DFT results

Crystal, Case, Functional, Remark, Transition-state energy relative to the gas-phase reactant [eV]
the reaction AlH(CH3)2* → Al(CH3)2* + H* on Al/Ir-terminated IrAl(110) precovered with 7.8 Cl per nm², 1.02 nm² cell, rev-vdW-DF2, "this method missed its lab check on clean surfaces' barriers; the saddle has no imaginary mode on a rigid slab; the layer rearranges into a higher form than its reference, and a lower one may exist; any barrier to entering the layer is left out; the saddle is mainly another motion than the bond's breaking", -1.65